Simulation summary

DFT-r2SCAN predicts that interstitial O near the interface of GeO2 on Ge(001) (1.2 Å into the Ge from interface 1, bonded to 2 Ge at charge 0, bonded to 2 Ge at charge -2, Fermi level at the VBM of Ge, against O2 molecules) (remark: one site in one model; its rebonding leaves an atom further out short of a bond; its depth differs with its charge; not checked against measurements) has a formation energy (q = -1) of -1.15 eV.
DFT-HSE06 predicts that an O vacancy in the near-interface region of SiO2 on polar-face Al0.25Ga0.75N (amorphous SiO2 on Al0.25Ga0.75N(000-1) (N face), interface no. 2, 5.8 Å from the interface into the SiO2, site with 2 Si nearest neighbours) (remark: one site in one model) has a total spin magnetic moment (q = +2) of 0.00 μ_B and a R_min(Si-Si) across the vacancy (charge +2) of 4.74 angstrom.
r²SCAN+rVV10 gives antipolar orthorhombic Pbca Hf0.5Zr0.5O2 with cation fractions of 6.25% yttrium and 3.12% tungsten (stress-free, Zr15Hf14Y2WO64 SQS supercell, one configuration) a volume per cation of 33.50 Å^3.
DD-PBE0 on HSE06 geometries predicts that the C-Ba pair (C_O–Ba_Hf) in monoclinic HfO2 (charge +1, spin 1/2, on the O site with 3 Hf at a mean 2.08 Å, about C1 symmetry, nucleus: Ba with 8 O at 2.37 to 3.33 Å, part of the defect, 3.08 Å from the atom with the most spin) (remark: this charge is never the stable one) has an e²qQ/h of ¹³⁷Ba of 179 MHz and a net spin within the atom's Voronoi cell of 0.009 electrons.
r²SCAN+rVV10 gives a surface O atom (bonded to Si; accepting an H bond from O; 0.7 Å below the adsorbate-free surface's top heavy atom) beside intact adsorbed OH on a-SiO2 with OH coverage of 4.1 nm⁻² (surface coverage 0.69 nm⁻²) (remark: one small patch, and a learned potential made the glass; the surface is metastable, as it has a lower form; a bond of the surface opens) a d(O–Si) of 1.65 angstrom and a H-to-acceptor distance in the hydrogen bond received from oxygen of 1.80 angstrom.
HSE06 on r²SCAN geometries predicts that a Zn atom (bonded to 4 O; 3.95 Å from the defect) at an O vacancy holding one H (charge -1; as H on metal; the missing O was bonded to 2 In and 2 Zn; nearest metals Zn at 1.5 Å, In at 1.7 Å, Zn at 2.1 Å, In at 2.5 Å and In at 3.5 Å) in a-In–Ga–Zn–O with cation ratio In:Ga:Zn = 2:1:3 (remark: such values missed their lab check; a learned potential made the glass; it may ionize in a larger cell; metals trap two of the electrons, and in HSE06 such forms are almost never as stable as charge +1) has a ⁶⁷Zn NQCC (C_Q) of 25.5 MHz.
LAK on r²SCAN geometries gives an O atom (bonded to 1 In and 3 Zn; 3.78 Å from the defect) at an O vacancy holding one H (charge +1; as H on metal; the missing O was bonded to 2 In and 2 Zn; nearest metals Zn at 2.0 Å, Zn at 2.0 Å, In at 2.2 Å, In at 2.9 Å and Zn at 3.2 Å) in amorphous In-Zn oxide (In:Zn = 1:5) (remark: such values missed their lab check; a learned potential made the glass) a C_Q (e²qQ/h) of ¹⁷O of 2.62 MHz.
HISS gives interstitial H in amorphous In-Al-Zn oxide (In:Al:Zn = 3:1:2) (154-atom sample no. 5, Fermi level at the conduction band minimum, against ½H2) (remark: a learned potential made the glass; not checked against measurements) an E_f at the most stable site (q = +1) of -0.64 eV, a most-stable-site formation energy (charge -1, only hydridic H counted at -1) of 0.46 eV and a defect formation energy at the lowest-energy site (q = -1, OH beside two trapped electrons) of -0.04 eV.
HSE06//r²SCAN+rVV10 predicts that the H-covered 4H-SiC(0001) face (H:Si = 1:1 in the top layer) after 12.2 H per nm² are replaced by Br (cell area 0.98 nm²) (remark: a rebuilt layer, which a real surface needn't reach; on the hexagonally stacked one of this polytype's two terraces; r2SCAN+rVV10 missed its lab check on level shifts) has a vacuum-level shift ΔE_vac from the unmodified surface, with the slab-interior potential as reference of 0.30 eV.
ωB97M-V/SMD//B3LYP-D4 predicts that the second transition-state structure of Si-N bond rupture in aqueous Si(NH2)2(OH)-NH2 (Si₃N₄ cluster) by HF with added HCl (3 further explicit waters, etchant at 1 mol/L, its parts already together, associative path; at this point: 2 H transfers) has a Wiberg bond index of the Si–N bond to the leaving group of 0.44, a charge of the central Si in Knizia's intrinsic atomic orbital scheme of 1.79 e and an IAO charge q(N) of the leaving atom of -0.78 e.
LC-ωPBE-D3(BJ)/SMD//B3LYP-D4 gives the aqueous oxidation of the Si-H bond of SiH-H on an edge of a ten-atom cage cut from silicon and capped with H, as on a (100) face (a cluster model of silicon) by H2SO5 (+3 explicit H2O, [preassociated etchant] = 1 M, one-step oxidation) (remark: this method missed its lab check; B3LYP-D4 and ωB97M-V disagree, so the saddle may be misplaced) a Gibbs free energy barrier at 25 °C (largest rise from the reactants or any preceding minimum) of 153.8 kJ/mol and a log10 of the per-bond transition state theory rate in s⁻¹ at 25 °C with 1 M preformed etchant complex of -14.2.
HSE06-D3(BJ) on r²SCAN+rVV10 geometries predicts that one H guest atom on free-standing monolayer 1H-WS2 with a top-and-bottom pair of V_S (closest possible) (remark: barely checked against measurements) has a binding energy at the most stable site (relative to the free atom, positive if bound) of 2.60 eV, an energy relative to ½ H2, at its deepest site of -0.34 eV and a deepest-site energy referenced to an adatom on the defect-free sheet of -2.20 eV.
harmonic transition-state theory on RPBE//rev-vdW-DF2 gives the reaction NiCl2* → NiCl* + Cl* on Al/Ni-terminated NiAl(110) precovered with 12.8 Al per nm² (0.94 nm² cell) (remark: it may split as it lands) a log₁₀ of the forward rate constant kf (s⁻¹) at 200 °C of 5.5, a log₁₀ of the forward rate constant kf (s⁻¹) at 300 °C of 6.7 and a log₁₀ of the forward rate constant kf (s⁻¹) at 400 °C of 7.6.
rev-vdW-DF2 gives the reaction RuCp2(g) + 25/3 O3(g) → Ru(s) + 10 CO2(g) + 5 H2O(g) (remark: this method missed its lab check, putting depositions too far uphill) a reaction energy without zero-point or thermal corrections of -63.68 eV, a ΔG_rxn (200 °C, each gas at 1 bar) of -67.07 eV, a ΔG_rxn (300 °C, each gas at 1 bar) of -67.87 eV and a ΔG_rxn (400 °C, each gas at 1 bar) of -68.65 eV.
HISS predicts that O-deficient site (V_O) with 2 H added, close to the a-Al2O3/a-SiO2 interface (at a depth of 2.6 Å in amorphous Al2O3 from interface 1) (remark: one site in one model; a metastable level in HSE06; the passivant doesn't stay bonded at the defect; includes a wider rearrangement of the stack; the same calculation in HSE06 missed its lab check) has a (+3/+2) charge transition level above the VBM of amorphous Al2O3 of 0.73 eV and a (+2/+1) charge transition level above the VBM of amorphous Al2O3 of 5.24 eV.
r²SCAN+rVV10//rev-vdW-DF2 predicts that N2H4* on hfac-precovered Rh(111) (1.3 hfac/nm²) (1.57 nm² cell, hfac: hexafluoroacetylacetonate) (remark: the same calculation in rev-vdW-DF2 missed its lab check on clean surfaces; the slab's lower magnetic state isn't used; the clean surface's cell may differ in width) has an E_ads − E_ads(clean surface), positive if weaker of -0.61 eV.